{"formula": "gaseous SiH2Et", "case": "name: ethyldihydridosilicon", "xc": "binary-encounter-Bethe (BEB) theory on Hartree-Fock orbitals with an ωB97M-V threshold", "remark": "not checked against measurements", "total electron-impact ionization cross section at 50 eV [Å²]": 9.52, "total electron-impact ionization cross section at 70 eV [Å²]": 9.80, "total electron-impact ionization cross section at 100 eV [Å²]": 9.29, "total electron-impact ionization cross section at 200 eV [Å²]": 7.08, "total electron-impact ionization cross section at 500 eV [Å²]": 4.02, "total electron-impact ionization cross section at 1000 eV [Å²]": 2.40}